First-principles data

WMoCr, slab cut parallel to the (100) plane, roughly 9 angstroms thick, using the ordered phase's crystallographic axes, outermost chromium atoms replaced by manganese / DFT-PBEsol / avg. NN distance r_NN: 2.537 Å / thickness between the outermost atoms: 7.513 Å / distance from a substituted site to the nearest host atom in the film: 2.458 Å
BaNi2Si, slab cut parallel to the (100) plane, thickness ~10 Å, La replacing the outermost Ba atoms / DFT-PBEsol / avg. NN distance r_NN: 2.450 Å / thickness between the outermost atoms: 8.262 Å / distance from a substituted site to the nearest host atom in the film: 2.622 Å
(110) Rh2ZnGe surface [P4/mmm], 6.4 Å slab / DFT-r2SCAN / avg. NN distance r_NN: 2.526 Å / separation of the film's two opposite outermost atomic planes: 4.531 Å / shortest interatomic contact: 2.453 Å
NbRuGe [P-6m2], (11-20) surface, 10.6 Å film / DFT-r2SCAN / avg. NN distance r_NN: 2.559 Å / separation of the film's two opposite outermost atomic planes: 8.982 Å / shortest interatomic contact: 2.409 Å
(110) V5RhPt4 surface [P4/mmm], 3.8 Å slab / DFT-r2SCAN / avg. NN distance r_NN: 2.517 Å / separation of the film's two opposite outermost atomic planes: 1.851 Å / shortest interatomic contact: 2.460 Å
(100) TiMo surface [Pmmn], 4.4 Å slab / DFT-r2SCAN / avg. NN distance r_NN: 2.522 Å / separation of the film's two opposite outermost atomic planes: 2.433 Å / shortest interatomic contact: 2.415 Å
RbIrPoO6 [P312], (11-20) surface, 5.5 Å film / DFT-r2SCAN (remark: doubtful) / avg. NN distance r_NN: 1.945 Å / separation of the film's two opposite outermost atomic planes: 4.384 Å / shortest interatomic contact: 1.728 Å
(101) TaNb4Ga3 surface [I4/mcm], 11.3 Å slab / DFT-r2SCAN / avg. NN distance r_NN: 2.665 Å / separation of the film's two opposite outermost atomic planes: 9.951 Å / shortest interatomic contact: 2.567 Å
(10-10) In2Ga4As3Sb3 surface [P31m], 19.1 Å slab / DFT-r2SCAN / avg. NN distance r_NN: 2.530 Å / separation of the film's two opposite outermost atomic planes: 17.74 Å / shortest interatomic contact: 2.399 Å
(11-20) Nb4AuSiC2 surface [P-6m2], 4.8 Å slab / DFT-r2SCAN / avg. NN distance r_NN: 2.243 Å / separation of the film's two opposite outermost atomic planes: 3.441 Å / shortest interatomic contact: 2.033 Å
Zr3RhNi2Ga3 [P-62m], (10-10) surface, 12.0 Å film / DFT-r2SCAN / avg. NN distance r_NN: 2.560 Å / separation of the film's two opposite outermost atomic planes: 10.51 Å / shortest interatomic contact: 2.497 Å
(001) TiNi2Cu surface [Pmmn], 8.7 Å slab / DFT-r2SCAN / avg. NN distance r_NN: 2.451 Å / separation of the film's two opposite outermost atomic planes: 6.973 Å / shortest interatomic contact: 2.441 Å
(100) Rh4CoNi5 surface [C2/m], 12.8 Å slab / DFT-r2SCAN / avg. NN distance r_NN: 2.489 Å / separation of the film's two opposite outermost atomic planes: 11.43 Å / shortest interatomic contact: 2.387 Å
(010) Ag2Se surface [Pnma], 9.6 Å slab / DFT-r2SCAN / avg. NN distance r_NN: 2.672 Å / separation of the film's two opposite outermost atomic planes: 8.044 Å / shortest interatomic contact: 2.581 Å
Pt5Ni, slab cut parallel to the (010) plane, thickness ~12 Å, Cu replacing the outermost Pt atoms / DFT-PBEsol / avg. NN distance r_NN: 2.558 Å / thickness between the outermost atoms: 8.997 Å / distance from a substituted site to the nearest host atom in the film: 2.491 Å
MgLa4Cu [P4/mmm], (110) surface, 10.4 Å film / DFT-r2SCAN / avg. NN distance r_NN: 3.182 Å / separation of the film's two opposite outermost atomic planes: 8.174 Å / shortest interatomic contact: 2.963 Å
(11-20) BaMnPtO6 surface [P312], 10.2 Å slab / DFT-r2SCAN / avg. NN distance r_NN: 1.907 Å / separation of the film's two opposite outermost atomic planes: 10.04 Å / shortest interatomic contact: 1.596 Å
(10-10) Sc3AgAl3Ge2 surface [P-62m], 5.8 Å slab / DFT-r2SCAN / avg. NN distance r_NN: 2.674 Å / separation of the film's two opposite outermost atomic planes: 4.623 Å / shortest interatomic contact: 2.610 Å
(110) Mg4AgGa5 surface [P4/mmm], 4.2 Å slab / DFT-r2SCAN / avg. NN distance r_NN: 2.727 Å / separation of the film's two opposite outermost atomic planes: 2.737 Å / shortest interatomic contact: 2.565 Å
Ir3Rh, slab cut parallel to the (111) plane, thickness ~9 Å, Co replacing the outermost Rh atoms / DFT-PBEsol / avg. NN distance r_NN: 2.615 Å / thickness between the outermost atoms: 6.489 Å / distance from a substituted site to the nearest host atom in the film: 2.581 Å
(110) TiPdSi surface [Pnma], 8.0 Å slab / DFT-r2SCAN / avg. NN distance r_NN: 2.436 Å / separation of the film's two opposite outermost atomic planes: 7.335 Å / shortest interatomic contact: 2.327 Å
(100) CaFeNiAs2 surface [I-4m2], 4.0 Å slab / DFT-r2SCAN (remark: not the ground state) / avg. NN distance r_NN: 2.409 Å / separation of the film's two opposite outermost atomic planes: 4.497 Å / shortest interatomic contact: 2.256 Å
(11-20) BaHfAu2Ga2 surface [P-6m2], 6.7 Å slab / DFT-r2SCAN / avg. NN distance r_NN: 2.726 Å / separation of the film's two opposite outermost atomic planes: 5.266 Å / shortest interatomic contact: 2.510 Å
(010) ScZrGa4 surface [Imm2], 6.6 Å slab / DFT-r2SCAN / avg. NN distance r_NN: 2.579 Å / separation of the film's two opposite outermost atomic planes: 5.910 Å / shortest interatomic contact: 2.468 Å